DFT results

[a learned potential (on structures that it relaxed and DFT didn't)] Al2O5V in Cmcm, orthorhombic, ion: H, by: interstitial, directions: 1: migration barrier for interstitial H along the easiest path, by a learned potential = 0.732 eV
[a learned potential (on structures that it relaxed and DFT didn't)] Ba3Mn2O8 in R-3m, rhombohedral, ion: H, by: interstitial, directions: 1: migration barrier for interstitial H along the easiest path, by a learned potential = 0.355 eV